DFT results

compound	space group	case	method	lowest optical phonon at the zone centre (negative if imaginary) [cm⁻¹]	mean electronic relative permittivity	long-wavelength refractive index (mean over directions)
LiRbBr2	Immm, #71	uniaxial strain ε = -0.75% along [100]	PBEsol	21.22	2.820	1.679